Computed values

At the LAK ΔSCF on r2SCAN geometries level, the nearest metal to an H on metal at an O vacancy holding one H (charge -1; with two electrons trapped on metals) in amorphous mixed oxide of indium, gallium and zinc in the atomic proportions 4:1:1 (remark: not checked against measurements; a learned potential made the glass; most sites may ionize in a larger cell; some sites include a lasting rearrangement of the glass; most sites are probably less stable than at charge +1) shows a site-to-site variation (1σ) in the Zn 2p core-level shift across the 6 sites where the atom in question is Zn of 0.38 eV.

According to HSE06 ΔSCF on r2SCAN geometries, the nearest metal to an H on metal at an O vacancy holding one H (charge -1; with two electrons trapped on metals) in amorphous In-Zn-O with In:Zn = 1:5 (remark: not checked against measurements; a learned potential made the glass; most sites may ionize in a larger cell; some sites include a lasting rearrangement of the glass; most sites are probably less stable than at charge +1) has a site-to-site variation (1σ) in the Zn 2p core-level shift across the 16 sites where the atom in question is Zn of 0.29 eV.